Computed values

Ba4InSbO8 in Cmmm by GGA-PBEsol → mean surface energy of the equilibrium shape 0.74 J/m², share of the equilibrium shape on its main form of face 38 %, flatness of the equilibrium shape 1.345, elongation of the equilibrium shape 1, sphericity of the equilibrium shape 0.89, formation energy of a 5 nm particle -2.289 eV per atom